Computed values

Task: estimate the HSE06 result for HfTiSi2S8 (I-4m2) (remark: doubtful: it includes the strain energy of another functional's geometry).
Answer: mixing enthalpy with respect to I41/amd HfSiS4 and I41/amd TiSiS4 6.679 meV atom⁻¹